Calculated properties

* Ga2SbAs (Pmn21): DFT-r2SCAN crystallographic density Dx 5.432 g/cm3, mean nearest-neighbor separation 2.504 Å
* RuCoIrTi (F-43m): DFT-r2SCAN crystallographic density Dx 11.71 g/cm3, mean nearest-neighbor separation 2.641 Å, lattice parameter a 6.099 Å, avg. NN distance at the Ru site (8 neighbors) 2.641 Å
* NbHfCSi (R3m): DFT-r2SCAN crystallographic density Dx 8.742 g/cm3, mean nearest-neighbor separation 2.350 Å, lattice parameter a 3.231 Å, c 19.64 Å, avg. NN distance at the Nb site (3 neighbors) 2.223 Å
* PbCoFe (P63/mmc): DFT-r2SCAN crystallographic density Dx 11.39 g/cm3, mean nearest-neighbor separation 2.624 Å, lattice parameter a 4.493 Å, c 5.371 Å, avg. NN distance at the Pb site (11 neighbors) 2.789 Å